Q: What does DFT-LDA give for YInAlN3 (space group No. 107) (under 10 GPa pressure)?
A: The volume is 11.2 Å³ per atom.

Task: estimate the GGA-PBE result for InGaPSb (space group R3m).
Answer: density of states within about 0.2 eV of the Fermi level 0.160 states/eV per atom and mean Fermi velocity 3.631 10⁵ m/s

Task: estimate the GFN1-xTB (tight binding) result for WTiSSe3 (space group P3m1).
Answer: volume 18.2 Å³ per atom

Task: estimate the PET-OMAD-S (machine-learned potential) result for LaRu3SiSb (space group No. 187) (remark: without LO-TO splitting).
Answer: highest zone-center phonon frequency 385 cm⁻¹